According to LAK on r²SCAN geometries, an O atom (bonded to 1 In and 3 Zn; 2.73 Å from the defect) at an O vacancy holding one H (charge +1; as H on metal; the missing O was bonded to 1 In and 3 Zn; nearest metals Zn at 1.9 Å, Zn at 1.9 Å, Zn at 2.3 Å, In at 2.4 Å and Ga at 3.6 Å) in InGaZnO4 quenched into the amorphous state at 270 K ps⁻¹ (remark: such values missed their lab check; a learned potential made the glass) has a C_Q (e²qQ/h) of ¹⁷O of 3.19 MHz.